Computed values

AgYF4 in No. 123 by r²SCAN → formation energy -3.37 eV/atom
MnFeCd in No. 62 by PBEsol → formation energy 0.43 eV/atom
Sr6CSCl6 in P4/mmm by SevenNet-0 (machine-learned potential) → formation energy -1.94 eV/atom
Mg6ZnAl in Cmmm, Cmmm order by PBEsol → formation energy 0.00 eV/atom
Cu4Zn5 in I4/mmm by PBEsol → formation energy -0.08 eV/atom
CaGaSbS in R3m by PBEsol → formation energy -0.91 eV/atom
Be2Zn5Se2Te5 in No. 160 by PET-OMat-S (machine-learned potential) → formation energy -0.48 eV/atom
Co3Pd2Ni3 in P3m1 by MACE-MPA-0 (machine-learned potential) → formation energy 0.08 eV/atom